Simulation summary

At the r2SCAN+rVV10 level, monoclinic Cr9Li2Si16 in C2, monoclinic (middle dopant pair) shows a net spin moment of the cell of 6 μB and a largest spin moment on one atom of 0.835 μB.
According to DFT (r2SCAN), rhombohedral CaIn2PbBr6 in R3, rhombohedral has an energy of formation of -1.4 eV/atom.
At the MS-B86bl level, a tetragonal LuCo2Ge2(100) slab in I4/mmm, tetragonal (slab thickness = 7.7 Å) (remark: doubtful: it includes the strain energy of another functional's geometry) shows a surface energy of 2.0 J/m2.
At the SevenNet-0 (machine-learned potential) level, B substituting for C (next to 3 Cr and 3 Hf) in Hf3CrAl2C2 in P3m1 (1 in 8) shows a substitution energy of -0.2 eV.
According to DFT (r2SCAN), a nanosheet of orthorhombic CuZnBi in Cmcm, orthorhombic (number of layers: 1) has a density of states within about 0.2 eV of the Fermi level of 0.232 states/eV per atom.
At the HISS+SOC level, an orthorhombic Pb3TeO4I2(010) slab in Amm2, orthorhombic (slab thickness = 11.4 Å) shows a calculated smallest direct gap of 3.021 eV.
According to DFT (r2SCAN), tetragonal Rb2NiF4 in I4/mmm, tetragonal has a largest spin moment on one atom of 1.726 μB.
According to DFT (LDA), a (010)-oriented film of Ni2SnSb (≈10-Å-thick layer with the outermost Sn substituted by Au, indices in the ordered crystal's lattice basis) has a calculated band gap of 0.0 eV.
At the DFT (PBEsol) level, the Re_{Ge} defect in orthorhombic Ag2GeS3 in Cmc21, orthorhombic (x_Re = 16.7%) (remark: doubtful: the moment doesn't fit the electron count, so bands are partly filled on this k-mesh) shows a net spin moment of the cell of 0.750 μB and a largest spin moment on one atom of 0.332 μB.
According to optB88-vdW, the Sn_{As} defect in trigonal In2Ga2N3As in P3m1, trigonal (1 in every 4 substituted) (remark: doubtful) has a density of states within about 0.4 eV of the Fermi level of 0.115 states/eV per atom.
According to MACE-MPA-0 (machine-learned potential), tetragonal Cu4Pd2Co8NiPt in I4/mmm, tetragonal has an energy of formation of 0.1 eV/atom.
According to DFT (PBEsol), orthorhombic MgCd3O4 in Pmmm, orthorhombic has an energy of formation of -1.5 eV/atom.
At the DFT (r2SCAN) level, an orthorhombic BaCaCdAsBi(110) slab in Cmc21, orthorhombic (slab thickness = 8.9 Å) shows a calculated smallest direct gap of 0.977 eV.
At the PET-OMat-S (machine-learned potential) level, a tetragonal Pt4Cu5(001) slab in I4/mmm, tetragonal (slab thickness = 7.6 Å) shows a surface energy of 1.8 J/m2.
According to MACE-MPA-0 (machine-learned potential), cubic Sc4As3Se in Pm-3m, cubic has a volume of 20 Å³/atom.
At the hybrid DFT (HSE06) level, a rhombohedral NiPtO3(11-20) slab in R-3, rhombohedral (slab thickness = 10.3 Å) (remark: not the ground state) shows a net moment of 0.3 μB/atom.
According to r2SCAN+SOC, orthorhombic Ta2NbMo9 in Immm, orthorhombic has a density of states within about 0.4 eV of the Fermi level of 0.485 states/eV per atom.
At the HISS level, a tetragonal W3RuIr2(110) slab in P4/mmm, tetragonal (slab thickness = 7.8 Å) shows a calculated band gap of 0.0 eV.
According to DFT (PBEsol), a tetragonal CrCo5Al4(101) slab in P4/mmm, tetragonal (slab thickness = 11.1 Å) has a surface energy of 3.1 J/m2.
At the DFT (PBEsol) level, tetragonal BaCaMg in I4mm, tetragonal shows a density of states within about 0.4 eV of the Fermi level of 1.098 states/eV per atom.
At the r2SCAN+rVV10 level, hexagonal Ag12Al5Ga in P-62m, hexagonal shows a calculated band gap of 0.0 eV.
At the DFT (PBEsol) level, a monoclinic SrCuInSe3(010) slab in P21/m, monoclinic (slab thickness = 10.1 Å) shows an electron affinity of 4.0 eV.
According to DFT (PBEsol), the neutral Sn_{Cu} defect (site 1 of 4) in trigonal PdAu2Cu4Sn5 in P3m1, trigonal (36-site supercell) has a density of states within about 0.4 eV of the Fermi level of 0.402 states/eV per atom.
According to PBEsol+DMFT, trigonal Zr3NbGa2C2 in P3m1, trigonal has a largest lasting moment of a d shell in the paramagnet of 0.092 μB, a largest instantaneous moment of a d shell of 1.696 μB and a mass enhancement of the quasiparticles of 1.030.